With DFT (PBEsol), we obtain for Nb4CdGaC2 in P-6m2 an electronic DOS in a window of about ±0.2 eV centered on the Fermi energy of 0.384 states/eV per atom. With r2SCAN meta-GGA, we obtain for Fe3GaCd2 in P4/mmm (on the lattice of Fe3GaAl2) (remark: doubtful: it relaxed to a cell whose proportions differ from the given one's by over 8%) an electronic DOS in a window of about ±0.2 eV centered on the Fermi energy of 0.652 states/eV per atom, a spin polarization near EF of -48.38 %, a largest on-site spin moment of 2.689 μ_B and an orbital part of the moment on the most strongly magnetic element of 0.068 μ_B. Calculations on Ti2ZnGa3 in Cmmm (-1.5% uniaxial deformation along [100], cell otherwise fixed) with HISS yield an electronic DOS in a window of about ±0.2 eV centered on the Fermi energy of 0.268 states/eV per atom. Calculations on MoNi2 in P6/mmm with DFT (PBEsol) yield an electronic DOS in a window of about ±0.2 eV centered on the Fermi energy of 0.886 states/eV per atom and a mean Fermi velocity ⟨vF⟩ of 3.938 10⁵ m/s.